PET-OMAD-S (machine-learned potential) run on Cu2HgPbTe4 (I-42m) finished: volume = 30.4 Å³/atom